amorphous InGaZnO4 (cooled at 3 K/ps), O atom (bonded to 3 In; 3.06 Å from the defect) at interstitial H (charge -1; as H on metal; nearest metals In at 1.9 Å, Zn at 1.9 Å, Zn at 2.5 Å, In at 3.2 Å and In at 3.3 Å); HSE06 on r²SCAN geometries (remark: such values missed their lab check; a learned potential made the glass; usually not the lowest form at this charge; includes a lasting rearrangement of the glass); ¹⁷O quadrupole coupling C_Q (eQV_zz/h): 6.22 MHz